DFT results

Calculations on Pd<sub>3</sub>Se<sub>2</sub> (space group R32, No. 155) with r2SCAN yield an average volume per atom of 19 A^3/atom.

Calculations on KPd<sub>2</sub>As<sub>2</sub> (space group I4/mmm, No. 139) with r2SCAN+rVV10, with independent particles yield a 193 nm k value of the film of 1.66, a film n at 193 nm of 1.67 and an absorber thickness for OD = 3 at λ = 193 nm of 65 nm.

With r2SCAN, we obtain for Zn2GeSe4 (space group I-42m) a net magnetic moment μ of 0.0 Bohr magnetons per atom.

Calculations on ZnIn2GeN4 (space group Pmn21) with r2SCAN yield a mass per unit volume of 6.58 g/cm^3, an energy above the lowest-energy combination of other phases of 22 meV/atom and a cohesive energy E<sub>c</sub> of 3.86 eV per atom.

Calculations on chalcopyrite CuAlSe<sub>2</sub> with Boltzmann equation in r2SCAN yield a relative coherence contribution to the lattice thermal conductivity at 300 K (BTE, r2SCAN) of 1.96 %, a ratio of maximum to minimum directional lattice thermal conductivity at 300 K from the Boltzmann transport equation with the r2SCAN functional of 1.09, a lowest directional κ<sub>L</sub> at 300 K (r2SCAN, phonon BTE) of 5.56 W/m·K, a ⟨Γ/ω⟩ (phonon BTE, r2SCAN, 300 K) of 1.75 % and an average lattice thermal conductivity at 300 K from the Boltzmann transport equation with r2SCAN of 5.72 W/m·K.

With a photodiode's simulation (drift-diffusion, with HSE06's gap and AMSET on r2SCAN's bands), we obtain for Ca<sub>3</sub>CdTe<sub>4</sub> (space group P-43m, No. 215) a quantum efficiency at a wavelength of 355 nm of 100 %.

Calculations on chalcopyrite CuGaS<sub>2</sub> (space group I-42d, No. 122) with the Bethe-Salpeter equation for an X-ray absorption spectrum (on r2SCAN's bands) yield a σ<sub>abs</sub> at the first S K-edge XAS peak (BSE) of 0.26 Mb.

With r2SCAN, we obtain for YAgSb2 (space group P4/nmm) a net magnetic moment μ of 0.0 Bohr magnetons per atom.

With HSE06, we obtain for double perovskite Ba<sub>2</sub>InSbO<sub>6</sub> a net magnetic moment μ of 0.0 Bohr magnetons per atom.

Calculations on Ni<sub>2</sub>Ge<sub>3</sub>O<sub>8</sub> (space group C2/m, No. 12) with r2SCAN+U (remark: without scattering by spins) yield a κ<sub>L</sub> along a at 300 K (BTE, r2SCAN+U) of 13.71 W/m·K, a r2SCAN+U phonon thermal conductivity in the b direction at 300 K from the Boltzmann transport equation of 19.01 W/m·K, a r²SCAN+U Boltzmann transport lattice thermal conductivity κ<sub>lat</sub> along [001] at 300 K of 22.60 W/m·K, a lattice thermal conductivity along the most conductive direction at 300 K (BTE, r2SCAN+U) of 22.99 W/m·K and an orientation-averaged κ<sub>ph</sub> at 300 K with all elements monoisotopic (Boltzmann transport, r2SCAN with a Hubbard U correction) of 18.94 W/m·K.

With r2SCAN, we obtain for Ca<sub>3</sub>Ni<sub>4</sub>B<sub>4</sub>N<sub>3</sub> (space group I4/mmm, No. 139) a ΔH<sub>f</sub> of -0.9 eV per atom.

Calculations on BaPb<sub>6</sub>Sn<sub>2</sub> (space group P4/mmm, No. 123) with r2SCAN yield a shear modulus of 9 GPa and a Young's modulus E of 26 GPa.

Calculations on LaMoO<sub>3</sub> (space group Pnma, No. 62) with r2SCAN+U+rVV10 yield an average volume per atom of 13 A^3/atom.

Calculations on TiTaSe (space group P4/nmm) with r2SCAN+rVV10 yield a net magnetic moment μ of 0.0 Bohr magnetons per atom.

With derived from displacements and Berry phases for the dielectric response (r2SCAN+U), we obtain for CrSnSbO6 (space group P42nm) a mean polar phonon frequency of 348 cm-1.

Calculations on PbAl<sub>4</sub>O<sub>8</sub> (001) (space group C2/m, No. 12) with r2SCAN yield an E<sub>surf</sub> of 1.2 J/m².

With r2SCAN, we obtain for Fe<sub>7</sub>Ni<sub>2</sub> (11-20) (space group P-3m1, No. 164) a workfunction of 4.8 eV.

With r2SCAN+rVV10, we obtain for 3R-CaSi<sub>2</sub> (20-25) a workfunction of 3.9 eV.

Calculations on KSrNb<sub>2</sub>O<sub>6</sub>F (space group Imma, No. 74) with r2SCAN yield an ε<sub>∞</sub> (r2SCAN) of 4.77.

With HSE06, we obtain for Ba3RuO6 (space group P21/c) a calculated energy gap of 1.4 eV.

With r2SCAN, we obtain for Zn<sub>2</sub>Si<sub>2</sub>As<sub>3</sub>P (space group C2, No. 5) an average volume per atom of 21 A^3/atom.

With HSE06, we obtain for ZnBeSi<sub>2</sub>N<sub>4</sub> (space group I-4, No. 82) a calculated min. direct gap of 4.97 eV, a mass per unit volume of 4.18 g/cm^3 and an energy above the lowest-energy combination of other phases of 58 meV/atom.

With r2SCAN+rVV10, we obtain for Cu<sub>2</sub>CdSnTe<sub>2</sub>Se<sub>2</sub> (space group Fmm2, No. 42) a shear modulus of 21 GPa and a Young's modulus E of 55 GPa.

Calculations on AgGaTe2 (space group I-42d) (temperature: 300) with PBEsol yield a largest principal value of the PBEsol BTE lattice thermal conductivity tensor at 300 K of 2.47 W/m·K, an average κ<sub>L</sub> at 300 K without isotope scattering (PBEsol, phonon BTE) of 2.48 W/m·K, a four-phonon scattering fraction for heat-carrying phonons at 300 K (BTE, PBEsol) of 24.1 %, a phonon mean free path at 50% cumulative lattice thermal conductivity at 300 K (BTE, PBEsol) of 101.8 nm, a phonon thermal conductivity in the a direction at 300 K from the BTE with PBEsol force constants of 2.46 W/m·K and a lattice thermal conductivity along the b axis at 300 K from the Boltzmann transport equation with PBEsol of 2.46 W/m·K. When it is measured, the thermal conductivity is 1 W/(m K) (chalcopyrite, 300 K).

Calculations on ScTi<sub>4</sub>S<sub>8</sub> (space group R-3m, No. 166) with r2SCAN (remark: the magnetic order is undecided) yield a maximum local magnetic moment of 0.05 μ_B, a net magnetization of 0.01 T, a magnitude of the spin polarisation of the Fermi-level density of states of 2 % and an energy by which FM order is favored over the best competing order of 0.0 meV per magnetic atom.

With r2SCAN+rVV10, we obtain for InGaS<sub>3</sub> (010) (space group Cmc2<sub>1</sub>, No. 36) an E<sub>surf</sub> of 0.1 J/m².

With HSE06, we obtain for Ba<sub>4</sub>AlNbO<sub>8</sub> (space group Cmmm, No. 65) a calculated min. direct gap of 4.26 eV, a mass per unit volume of 6.22 g/cm^3 and an energy above the lowest-energy combination of other phases of 29 meV/atom.

Calculations on Fe<sub>3</sub>Zn (space group Cmmm, No. 65) with r2SCAN yield an average volume per atom of 12 A^3/atom.

Calculations on Ti<sub>3</sub>Ni<sub>4</sub>Zn (space group R-3m, No. 166) with r2SCAN yield a Fermi velocity (RMS average) of 2.40 10⁵ m/s, an unscreened plasma frequency along a of 3.09 eV, an ω<sub>p</sub>,b of 3.09 eV and a Drude plasma frequency for E ∥ c of 2.71 eV.

With r2SCAN, we obtain for PaZnGa (space group P63/mmc) (remark: the magnetic order is undecided) a net magnetic moment μ of 0.0 Bohr magnetons per atom.

With r2SCAN, we obtain for Nb<sub>3</sub>Se<sub>4</sub> (space group P6<sub>3</sub>/m, No. 176) an electrical resistivity of a square nanowire 8 nm wide at 300 K (r2SCAN, with any SOC correction) of 153.2 μΩ-cm, a Drude momentum relaxation time of electrons at 300 K in r2SCAN, with any spin-orbit coupling correction included of 4.2 fs, a r2SCAN Ziman electron-phonon resistivity at 77 K, SOC-corrected where applicable of 65.35 μΩ-cm, a plasma energy ħω_p calculated with r2SCAN, including any SOC shift of 1.71 eV, a r2SCAN phonon-limited temperature coefficient of resistivity α at 300 K with any correction for spin-orbit coupling of 0.360 % per K and a ratio of the largest to the smallest principal resistivity of 17.27.

Calculations on Er<sub>11</sub>Ir<sub>4</sub>Tl<sub>9</sub> (110) (space group Cmmm, No. 65) with r2SCAN yield an E<sub>surf</sub> of 1.0 J/m².